When a surface Si atom (bonded to H and 2 Si, and to C of the adsorbate; 0.1 Å above the adsorbate-free surface's top heavy atom) beside reacted CF3COOH (inserted into a surface Si-Si bond) on (2×1)-reconstructed Si(100) surface with each dimer atom capped by one H (coverage 0.85 per nm²) is calculated with r2SCAN+rVV10 (remark: other products may be lower), the length of the Si–H bond is 1.49 angstrom, the minimum bond distance r_min(Si–Si) is 2.34 angstrom, the largest bond length d(Si–Si) is 2.36 angstrom and the silicon–carbon bond distance to the adsorbate is 1.97 angstrom.

We ran r2SCAN+rVV10 on a surface Si atom (bonded to H, Si and Ge, and to Si of the adsorbate; 0.1 Å above the adsorbate-free surface's top heavy atom) beside reacted SiCl2 (inserted into a surface Ge-Si bond) on Si0.5Ge0.5(100)-(2×1), with one H on each dimer atom (coverage 0.82 per nm²) (remark: one random arrangement of the alloy; other products may be lower) and found that its length of the Si–H bond is 1.49 angstrom, its Si-Si bond distance is 2.35 angstrom, its length of the Si–Ge bond is 2.39 angstrom and its bond length from surface Si to adsorbate Si is 2.34 angstrom.

We ran r2SCAN+rVV10 on a Si atom (in H5HfO3Si; bonded to 3 H and O) of the adsorbed product of the step Hf-O-H* + SiH3(NiPr2) → Hf-O-SiH3* + HNiPr2 (earlier: HfCl4 binds at O-H and loses Cl as HCl, then H2O replaces the grafted group's Cl with OH, releasing HCl (three times)) on OH-terminated α-cristobalite SiO2(101) bearing 4.9 single Si–OH groups per square nanometer (coverage 0.61 per nm²) (remark: the product may have lower forms) and found that its length of the Si–H bond is 1.48 angstrom, its length of the Si–O bond is 1.63 angstrom and its height relative to the topmost heavy atom of the surface before adsorption is 3.8 angstrom.

When a surface Si atom (bonded to H, 4 Ni and Si; 0.1 Å above the adsorbate-free surface's top heavy atom; one of 2 alike) beside reacted Si2H6 (split into H4Si2 (on Ni) and 2 × H (on Si)) on pristine (010) facet of Pnma NiSi (smallest lattice constant b) (coverage 0.89 per nm²) is calculated with r2SCAN+rVV10 (remark: the thin slab distorts; the surface is metastable, as it has a lower form; other products may be lower), the length of the Si–H bond is 1.49 angstrom, the min. Si-Ni bond distance is 2.28 angstrom, the max. Si-Ni bond distance is 2.44 angstrom and the Si-Si bond distance is 2.55 angstrom.

We ran r2SCAN+rVV10 on a Si atom (bonded to 2 H, and to Co and Si of the surface) of intact adsorbed SiH2 on Si-terminated bare CoSi2(111) surface (outermost trilayer Si-Co-Si) (coverage 0.91 per nm²) and found that its length of the Si–H bond is 1.49 angstrom, its Si(adsorbate)-Co(surface) bond distance is 2.26 angstrom, its Si–Si bond length to the surface is 2.37 angstrom and its height relative to the topmost heavy atom of the surface before adsorption is 1.6 angstrom.

When a Si atom (bonded to H and 3 Cl) of intact adsorbed SiHCl3 on bare RuAl(110) surface (coverage 1.00 per nm²) is calculated with r2SCAN+rVV10 (remark: at best metastable, as a reacted form is lower), the length of the Si–H bond is 1.47 angstrom, the min. Si-Cl bond distance is 2.03 angstrom, the max. Si-Cl bond distance is 2.05 angstrom and the height relative to the topmost heavy atom of the surface before adsorption is 3.3 angstrom.